DFT results

At the DFT-r2SCAN level, the 180° DW on (010) in o-ZrO<sub>2</sub> (Pca21) (Pbca-type wall configuration (polar layers in register, tetragonal pattern reversed) at a biaxial strain of -3% across the polar axis) (remark: not checked against measurements) shows a ΔP<sub>wall</sub>, oxygen crossing the cation plane of 128.5 μC/cm².